First-principles data

formula	symmetry	theory	calculated energy band gap [eV]
SSnTe	No. 156	r2SCAN+D3(BJ)	0.0